First-principles data

HSE06 gives Ba2CdAsP (space group Ima2) a mean distance from P to its 2 nearest neighbours of 2.679 Å.

GGA-PBEsol gives Rb2Na2Cu2SbP (space group Pm) a mean distance from P to its 2 nearest neighbours of 2.201 Å and a mean distance from Sb to its 2 nearest neighbours of 2.514 Å.

GGA-PBEsol predicts that TiSb3P (space group Pm) has a mean distance from P to its 2 nearest neighbours of 2.424 Å and a mean distance from Sb to its 2 nearest neighbours of 2.845 Å.